DFT results

compound, case, theory, transition-state Bader charge of the reacting W atom [e], transition-state Bader charge of the reacting Cl atom [e]
bare W(110), "reaction WCl4* → WCl3* + Cl* (further dissociation; following WCl5 → WCl4* + Cl*; the grafted W is bonded to four W of the surface), 1.13 nm² cell", r2SCAN+rVV10, 0.81, -0.62